DFT results

| Formula | Symmetry | System | Method | Remark | Result |
|---|---|---|---|---|---|
| fluorinated monoclinic HfO<sub>2</sub>(001) surface with 7.6 bridging F atoms per nm² | - | F atom (in F3Si; bonded to Si, and to Hf of the surface) of reacted SiF4 (split into F3Si (on Hf and O) and F (on Hf)), 0.95 nm⁻² coverage | HSE06 ΔSCF on r²SCAN+rVV10 geometries | its lab check passed, but had no case like this; one of several forms of this termination; the surface is metastable, as it has a lower form; other products may be lower | F 1s core-level binding energy (CLBE, from the surface's pre-adsorption vacuum level, aligned to one measured peak) 693.74 eV |
| a-InZnO (In:Zn = 5:1) | - | 12 O atoms (those within 4 Å of the defect) at interstitial H (charge -1; as H on metal; nearest metals In at 1.7 Å, In at 1.8 Å, In at 2.7 Å, Zn at 3.4 Å and Zn at 3.6 Å) | r2SCAN | not checked against measurements; a learned potential made the glass; usually not the lowest form at this charge; without the cell's charged background, about 0.2 eV higher per unit of positive charge | site-averaged initial-state O 1s CLBE shift relative to the same sites without the defect -0.17 eV |
| hydrogenated amorphous silicon carbide (SiC:H) with 42% H (modelled as Si40C44H60) | - | reaction Si-CH3 + H2S → Si-SH + CH4 of one molecule with one Si-CH3 bond, at one 1.85 Å bond picked for a low transition state, with the attacked Si bonded to 4 C, and the leaving C to 3 H and 1 Si at angles of 105°, 111° and 116° to the bond | r²SCAN+rVV10 | not checked against measurements; the glass is a bond-switching model | relative energy ΔE of the reactant complex (free gas + empty glass = 0) 0.08 eV |
| grain boundary diffusion of O along the Σ5 (210)[001] symmetric tilt grain boundary in fcc Au | - | - | PBEsol | the same calculation in r2SCAN missed its lab check | solute segregation energy from the preferred site in bulk gold (negative for binding) -0.69 eV |
| additional O atom in a-W<sub>39</sub>Si<sub>23</sub>N<sub>38</sub> | - | one model cell, minimum-energy site, neighbouring Si (1.61, 1.62 Å) and N (2.50 Å), no ZPE | RPBE on rescaled r²SCAN geometries | not checked against measurements; a site's energy may be too low, if the glass itself settled; a cell of the glass isn't fully settled; a most stable site has a host atom moved to another place, and a lower one may have been missed; a learned potential made the glass | solution energy E<sub>sol</sub> at the lowest-energy site (per atom, referenced to triplet O<sub>2</sub> gas) -3.23 eV |
| gas-phase dissociative ionization e⁻ + BMe3(OMe2) → BMe2(OMe2)⁺ + CH3 + 2 e⁻ | - | - | PBE0-D3(BJ)//ωB97X-D3(BJ) | not checked against measurements | 0 K thermochemical threshold energy 8.32 eV |
| clean (0001)-oriented α-Al<sub>2</sub>O<sub>3</sub> surface | - | surface Al atom (bonded to 3 O, and to F of the adsorbate; 0.5 Å above the adsorbate-free surface's top heavy atom) beside the adsorbed product of the step WF5* → WF4* + F* (earlier: WF6 dissociates at its bond to F), 0.73 nm⁻² coverage | PBEsol ΔSCF on r²SCAN+rVV10 geometries | its lab check passed, but had no case like this; its calibration, in a metal, may not carry over; the product may have lower forms | Al 2p3/2 core-level binding energy (CLBE, from the surface's pre-adsorption vacuum level, aligned to one measured peak) 77.56 eV |
| 6-coordinate surface site on α-AlF<sub>3</sub>(01-12) | - | ligand transfer F* + SiBr4 → Br* + SiFBr3, which hands Br to a top Al atom (originally bonded to 6 F), lateral cell area of 1.92 nm² | rev-vdW-DF2//r²SCAN+rVV10 | not checked against measurements | adsorption energy before reaction (negative if bound) -0.46 eV; energy of the separated products relative to the separated reactants -0.10 eV; energy of the adsorbed products relative to the separated reactants, before desorption -0.55 eV; ΔE<sub>des</sub> of the gaseous product 0.45 eV |
| a-InGaZnO (In:Ga:Zn = 3:2:1) | - | O atom (neighbours Ga at 1.88 Å (which has 5 O), Zn at 1.98 Å (4 O), In at 2.12 Å (6 O), Ga at 2.22 Å (5 O)), quenched, defect-free, sample ID 4, 1 eV broadening applied, energy calibrant: measured ZnO peak | LAK with a full core hole on r²SCAN geometries | such values missed their lab check; a learned potential made the glass | E<sub>onset</sub> (O K-edge, σ = 0.25 Mb) 532.44 eV; spectral centroid E<sub>c</sub> of the oxygen K-edge absorption in the range 528 to 548 eV 538.99 eV; energy of the 1st of 3 peaks in the oxygen K-edge X-ray absorption spectrum 534.4 eV; position of the 2nd of 3 oxygen K-edge absorption peaks 538.9 eV; O K-edge XAS peak energy E<sub>peak</sub> (3rd of 3) 543.8 eV |
| disilicon dinitride oxide (Si<sub>2</sub>N<sub>2</sub>O) | - | PKA on the O sublattice, sinoite structure with c < b < a, coordination 2 Si, 200-atom supercell at 0 K, recoil ≈3° away from [001], 79° from the nearest bond vector, path missing the O atom 4.8 Å ahead by 0.2 Å, one trajectory with a 17.2 eV recoil | PBEsol on r²SCAN geometries | not checked against measurements | E<sub>stored</sub> (relaxed defect configuration) 7.91 eV |
| H loss from adsorbed Co(CH<sub>2</sub>CHCH<sub>2</sub>)(CO)<sub>3</sub> to give Co(CH<sub>2</sub>CHCH)(CO)<sub>3</sub>* and H* on the Co/Si termination of CoSi(100) after preadsorption of 5.1 CH<sub>3</sub>/nm² | - | simulation cell of 1.56 nm² in the surface plane | harmonic transition-state theory on rev-vdW-DF2 | this method missed its lab check on clean surfaces' barriers; may be too fast, as any rise to the separated fragments isn't counted | log10(k<sub>f</sub>/s⁻¹) at 200 °C 7.5; log10(k<sub>f</sub>/s⁻¹) at 300 °C 8.5; log10(k<sub>f</sub>/s⁻¹) at 400 °C 9.2; log10 γ (reaction probability per gas-phase collision with the surface, no blocking by the layer, 300 °C) -0.7 |
| reaction Ru(tmm)(CO)3(g) + 6 O2(g) → Ru(s) + 5 CO2(g) + 2 CO(g) + 3 H2O(g) | - | tmm: trimethylenemethane | rev-vdW-DF2 | this method missed its lab check, putting depositions too far uphill | ΔE<sub>elec</sub> of reaction -23.96 eV; free energy of reaction, ΔG<sub>r</sub>, at 200 °C and a partial pressure of 1 bar for each gas -25.73 eV; free energy of reaction, ΔG<sub>r</sub>, at 300 °C and a partial pressure of 1 bar for each gas -26.12 eV; free energy of reaction, ΔG<sub>r</sub>, at 400 °C and a partial pressure of 1 bar for each gas -26.50 eV |
| amorphous Ga-Zn oxide (Ga:Zn = 1:2) | - | Ga atom (bonded to 4 O; 3.75 Å from the defect) at an O vacancy holding one H (charge +1; as H on metal; the missing O was bonded to 4 Zn; nearest metals Zn at 1.7 Å, Zn at 1.9 Å, Zn at 2.1 Å, Zn at 2.4 Å and Zn at 3.4 Å) | HSE06 on r²SCAN geometries | such values missed their lab check; a learned potential made the glass | ⁷¹Ga quadrupole coupling C_Q (eQV_zz/h) 22.6 MHz |
| diffusion of the interstitial O in bulk θ-CuAl2 | - | - | rev-vdW-DF2 | the same calculation in r2SCAN missed its lab check | migration barrier E<sub>m</sub> 1.08 eV |
| the reaction CoH(PF3)4* → CoH(PF3)3* + PF3* on Si-terminated CoSi2(111) precovered with 4.7 I per nm² | - | 1.49 nm² cell | harmonic transition-state theory on optB88-vdW//rev-vdW-DF2 | the same calculation in rev-vdW-DF2 missed its lab check on clean surfaces' barriers; only an estimate, as no saddle converged; may be too fast, as any rise to the separated fragments isn't counted | log10(k<sub>f</sub>/s⁻¹) at 200 °C -5.1; log10(k<sub>f</sub>/s⁻¹) at 300 °C -1.8; log10(k<sub>f</sub>/s⁻¹) at 400 °C 0.6; log10 γ (reaction probability per gas-phase collision with the surface, no blocking by the layer, 300 °C) -13.8 |
| MoS2 | - | recoiling Mo atom, 2H polytype, bonded to 6 S, 150-atom cell at 0 K, at r2SCAN+rVV10's lattice, kicked about 3° off [-1010], 38° from pointing at a bonded neighbour, on a line that passes 1.5 Å from the S atom 1.9 Å ahead, one trajectory after a recoil of 42.8 eV | RPBE on r²SCAN geometries | not checked against measurements | trajectory's peak potential energy above that of the defect-free crystal 32.49 eV |
| otherwise H-covered InN(0001)-2×2 with N adatoms | - | reaction C2H5* + H* → C2H6(g) (recombinative desorption) at an adatom and the nearest rest atom (N-C2H5 and In-H), 1.30 nm² cell | transition-state theory on rev-vdW-DF2//r²SCAN+rVV10 | r2SCAN+rVV10 missed its lab check on barriers | log10(k/s⁻¹) at 400 °C -12.5; log10(k/s⁻¹) at 550 °C -7.6; log10(k/s⁻¹) at 700 °C -4.2 |
| extra O atom at an interstitial site near the amorphous Al<sub>2</sub>O<sub>3</sub>/amorphous InGa<sub>3</sub>Zn<sub>2</sub>O<sub>8</sub> interface | - | 0.8 Å past interface 1 into the amorphous InGa<sub>3</sub>Zn<sub>2</sub>O<sub>8</sub>, for q = +1 bound to 1 O + 1 Zn, for q = -2 bound to 1 Al + 1 Ga + 1 Zn | HSE06 | one site in one model; the defect moves or rebonds away from this site; its depth differs with its charge | integrated spin density in charge state -1 1 μB; shortest bond length of the O atom, to Ga, charge state -1 1.956 angstrom; IAO partial charge on O (charge state -1) -0.55 e; maximum Hirshfeld spin moment on a single atom (O), charge state -1 0.74 μB |
| RhCl(CO)<sub>2</sub>* → Rh(CO)<sub>2</sub>* + Cl* on Rh(211) precovered with 7.5 NH/nm² | - | simulation cell of 1.07 nm² in the surface plane | harmonic transition-state theory on r²SCAN+rVV10//rev-vdW-DF2 | the same calculation in rev-vdW-DF2 missed its lab check on clean surfaces' barriers; the layer rearranges into a higher form than its reference, and a lower one may exist; an adsorbed state may be short-lived; the slab's lower magnetic state isn't used; may be too fast, as any rise to the separated fragments isn't counted | log10(k<sub>f</sub>/s⁻¹) at 200 °C 12.5; log10(k<sub>f</sub>/s⁻¹) at 300 °C 12.5; log10(k<sub>f</sub>/s⁻¹) at 400 °C 12.5 |
| C(100)-(2×1):H diamond, one H per dimer atom, loaded with 4.0 adsorbed HCl per nm² | - | lateral cell area of 1.01 nm² | r²SCAN+rVV10 | a rebuilt layer, which a real surface needn't reach | ⟨q<sub>Bader</sub>⟩, added H, CN_C = 1 0.00 e; average H–C distance for added H with 1 bonded C neighbours 1.073 angstrom |
| bixbyite indium sesquioxide | - | O-site N paired with In-site Zn (N<sub>O</sub>–Zn<sub>In</sub>), charge +2, spin 1, on the In site with 6 O at a mean 2.19 Å, about C1 symmetry, nucleus: In with 5 O at 2.09 to 2.18 Å, 2.68 Å from the atom with the most spin | HSE06 | the isotropic part lacks core polarization | A<sub>iso</sub>(¹¹⁵In) -20.1 MHz; ¹¹⁵In anisotropic HF coupling A<sub>aniso</sub> (A∥ = A<sub>iso</sub> + 2A_aniso) 4.61 MHz |
| bcc W Σ3 (112)[1-10] coherent twin boundary with Ti at the boundary | - | dopant on W site, 1.36 dopant atoms/nm² | r²SCAN + Landauer transport | this method missed its lab check on pure metals' clean boundaries; the solute hardly binds there; the solute's site lies off the boundary plane; the functionals differ widely on the added resistance; may not be converged | Δγ<sub>GB</sub> (specific resistance change from the clean GB) 0.087 fΩ m²; specific resistance 1.08 fΩ m²; mean probability of electron backscattering at the interface 47.6 %; Landauer conductance per unit area 0.4393 ×10¹⁵ S/m² |
| trigonal Ni<sub>2</sub>Al<sub>3</sub> | P-3m1 | one S atom captured by the Ni monovacancy, S adjacent to 7 Al | RPBE on rescaled r²SCAN geometries | not checked against measurements; the lowest interstitial has a host atom off its site, which may take a high barrier to reach; in the undisturbed crystal it would dissolve less, bind to vacancies more strongly and perhaps move faster | binding energy of interstitial sulfur to the vacancy excluding ZPE (positive for attraction) 1.23 eV; vacancy trap binding energy for the sulfur interstitial (attraction positive, r2SCAN ZPVE included) 1.23 eV |
| α-cristobalite SiO2(101) with 4.9 single silanols per nm² | - | C atom (bonded to 3 H and In; one of 2 alike) of intact adsorbed InMe2(OiPr), coverage 0.61 per nm² | PBEsol ΔSCF on r²SCAN+rVV10 geometries | not checked against measurements; at best metastable, as a reacted form is lower | core-level C 1s binding-energy shift (relative to C bonded to 3 H and In in gaseous InMe2(OiPr)) -0.50 eV |
| adsorbate-free In<sub>0.5</sub>Ga<sub>0.5</sub>As(110) | - | etch step *AsH + HF(g) → F (on 1 Ga) + *AsH-H (HF splitting its H-F bond; once the site has reacted with 1 HF), periodic slab with a lateral area of 1.46 nm² | r²SCAN+rVV10 | the alloy is an ordered stand-in | length of the new arsenic–hydrogen bond in the reaction product 1.50 angstrom |
| decomposition of adsorbed Ru(C<sub>2</sub>H<sub>4</sub>)Cl(CO)<sub>3</sub> to adsorbed RuCl(CO)<sub>3</sub> and adsorbed C<sub>2</sub>H<sub>4</sub> on Al/Ru-terminated RuAl(110) | - | - | harmonic transition-state theory on optB88-vdW//rev-vdW-DF2 | the same calculation in rev-vdW-DF2 missed its lab check on barriers; a ligand is bound by another atom than usual; no saddle was found on the path | log10(k<sub>f</sub>/s⁻¹) at 200 °C 5.6; log10(k<sub>f</sub>/s⁻¹) at 300 °C 7.7; log10(k<sub>f</sub>/s⁻¹) at 400 °C 9.1 |
| a-InGaO (In:Ga = 1:2) | - | In atom (neighbours O at 2.14, 2.15, 2.20 and 2.22 Å; H at 2.42 Å; nearest metal Ga at 3.02 Å; 2.26 Å from the defect) with the most spin in its sphere at an O vacancy holding one H (charge 0; as H on metal; the missing O was bonded to 1 In and 3 Ga; nearest metals Ga at 1.4 Å, Ga at 2.2 Å, In at 2.3 Å, Ga at 2.7 Å and Ga at 3.3 Å) | HSE06 on r²SCAN geometries | a learned potential made the glass; it may ionize in a larger cell; this form is never the stable one in HSE06 | s-channel spin population in the atom's projector augmented-wave sphere 0.202 electrons; p-projected spin density integrated over the atomic PAW sphere 0.068 electrons; d-projected spin population within the atomic PAW sphere 0.009 electrons |
| beta-silicon nitride | P6<sub>3</sub>/m | Si-site Re (Re<sub>Si</sub>), charge 0, spin 1/2, about Cs symmetry, nucleus: Re with 5 N at 1.89 to 2.58 Å, part of the defect and with the most spin | DD-PBE0 on HSE06 geometries | transition-metal guests' couplings missed their lab check; the orbital term is left out, and may be large | anisotropic ¹⁸⁷Re hyperfine constant b (A∥ = a + 2b) -223 MHz |
| MgO | Fm-3m | Li on Mg's site next to Li on Mg's site, in its lowest form at each charge | DD-r²SCAN | the pair may not be bound; not checked against measurements | transition level ε(2−/−) measured from the VBM 2.13 eV; pressure coefficient of the (-1/-2) transition level relative to the valence band maximum 8 meV/GPa; pressure coefficient of E<sub>C</sub> − ε(-1/-2) 57 meV/GPa |
| ring opening of adsorbed cyclo[C(O)CCCHCHCH] to CCCHCHCHCO* on Ir(100) | - | - | harmonic transition-state theory on RPBE//rev-vdW-DF2 | - | log10(k<sub>f</sub>/s⁻¹) at 200 °C 6.1; log10(k<sub>f</sub>/s⁻¹) at 300 °C 7.3; log10(k<sub>f</sub>/s⁻¹) at 400 °C 8.2; log10(k_−1/s⁻¹), reverse step, T = 300 °C 3.4 |
| amorphous InGaZnO<sub>4</sub> slab bearing 6.9 OH per square nanometer of surface | - | gain peak (mostly the symmetric C-H stretch of CH3 bonded to Ga) in the infrared difference spectrum (after less before, reacting groups only, field normal to the surface, 20 cm-1 line width) of the step O-GaMe2* + H2O → O-GaMe(OH)* + CH4 (earlier: GaMe3 binds at O-H and loses Me as CH4), lateral cell size 1.2 nm² | r²SCAN+rVV10 | not checked against measurements; one small patch, and a learned potential made the glass; the product may have lower forms | IR band strength gained per cell, quoted for a single line with the same peak height 7.8 km/mol |
| the gas-phase insertion AlH(CH3)2 + GeH2 → AlH(GeH2CH3)(CH3) | - | - | PW6B95-D3(BJ)//ωB97X-D3(BJ) | - | heat of reaction ΔH at 298 K -159.4 kJ/mol |